{"compound": "Nb2MoCo", "space_group": "Fm-3m", "method": "r2SCAN meta-GGA", "min. optical phonon freq. at Γ (imag. as negative) [cm-1]": 182.2}
{"compound": "Fe4Al3Si", "space_group": "P4/mmm", "method": "DFT (PBEsol)", "min. optical phonon freq. at Γ (imag. as negative) [cm-1]": 138.8}
{"compound": "Pd2AuGa2", "space_group": "P4/mbm", "method": "PET-OMat-S (machine-learned potential)", "min. optical phonon freq. at Γ (imag. as negative) [cm-1]": 10.41}
{"compound": "PtPdNi2", "space_group": "R3m", "method": "DFT (PBEsol)", "min. optical phonon freq. at Γ (imag. as negative) [cm-1]": 67.89}
{"compound": "BaCo6As4", "space_group": "I4/mmm", "method": "SevenNet-0 (machine-learned potential)", "min. optical phonon freq. at Γ (imag. as negative) [cm-1]": 56.75}
{"compound": "Sr3In4Al2", "space_group": "C2/m", "method": "MACE-MPA-0 (machine-learned potential)", "min. optical phonon freq. at Γ (imag. as negative) [cm-1]": 39.67}
{"compound": "TiTaIr2", "space_group": "P4/mmm", "method": "PET-OMat-S (machine-learned potential)", "min. optical phonon freq. at Γ (imag. as negative) [cm-1]": 79.83}
{"compound": "LaYSc2O6", "space_group": "Pmn2_1", "method": "MACE-MPA-0 (machine-learned potential)", "min. optical phonon freq. at Γ (imag. as negative) [cm-1]": 92.34}
{"compound": "TiNbSb", "space_group": "P4/nmm", "method": "PET-OMat-S (machine-learned potential)", "min. optical phonon freq. at Γ (imag. as negative) [cm-1]": 96.10}
{"compound": "ScHfIrCu", "space_group": "F-43m", "method": "DFT (PBEsol)", "min. optical phonon freq. at Γ (imag. as negative) [cm-1]": 89.59}
{"compound": "NbAuAl", "space_group": "I4mm", "method": "PET-MAD-S 1.6 (machine-learned potential)", "min. optical phonon freq. at Γ (imag. as negative) [cm-1]": 99.93}
{"compound": "ScAuZnIn", "space_group": "F-43m", "method": "PET-OMat-S (machine-learned potential)", "min. optical phonon freq. at Γ (imag. as negative) [cm-1]": 92.50}
{"compound": "NiSbTe", "space_group": "P213", "method": "MACE-MPA-0 (machine-learned potential)", "min. optical phonon freq. at Γ (imag. as negative) [cm-1]": 67.43}
{"compound": "Cu2HgSiSeTe3", "space_group": "Cm", "method": "DFT (PBEsol)", "min. optical phonon freq. at Γ (imag. as negative) [cm-1]": 32.66}
{"compound": "RbClF", "space_group": "I4/mmm", "method": "DFT (PBEsol)", "min. optical phonon freq. at Γ (imag. as negative) [cm-1]": 45.74}
{"compound": "RuCoCu", "space_group": "P-3m1", "method": "DFT (PBEsol)", "min. optical phonon freq. at Γ (imag. as negative) [cm-1]": 65.10}
{"compound": "Mg2IrAl3", "space_group": "P63/mmc", "method": "MACE-MPA-0 (machine-learned potential)", "min. optical phonon freq. at Γ (imag. as negative) [cm-1]": 79.94}
{"compound": "Fe5Al6", "space_group": "Immm", "method": "DFT (PBEsol)", "min. optical phonon freq. at Γ (imag. as negative) [cm-1]": 115.4}
{"compound": "FePt4", "space_group": "I4/m", "method": "MEAM (force field)", "min. optical phonon freq. at Γ (imag. as negative) [cm-1]": 108.4}
{"compound": "ZrPd2Al5", "space_group": "I4/mmm", "method": "MACE-MPA-0 (machine-learned potential)", "min. optical phonon freq. at Γ (imag. as negative) [cm-1]": 114.1}
{"compound": "Sc2CuGa2", "space_group": "P4/mbm", "method": "PET-OMat-S (machine-learned potential)", "min. optical phonon freq. at Γ (imag. as negative) [cm-1]": 37.77}
{"compound": "TiNbMoAl", "space_group": "P4mm", "method": "PET-OMat-S (machine-learned potential)", "min. optical phonon freq. at Γ (imag. as negative) [cm-1]": 152.3}
{"compound": "ZrSnS2Se2", "space_group": "C2/m", "method": "rVV10", "min. optical phonon freq. at Γ (imag. as negative) [cm-1]": 14.65}
{"compound": "Ca2CdO3", "space_group": "Immm", "method": "DFT (PBEsol)", "min. optical phonon freq. at Γ (imag. as negative) [cm-1]": 117.0}